Computed values

Compound & Space group & Method & Real dielectric function ε_1(633 nm) & Imaginary part of the dielectric constant at a wavelength of 633 nm \\
\hline
NbAgZn6 & P4/mmm & r2SCAN & 5.1 & 22 \\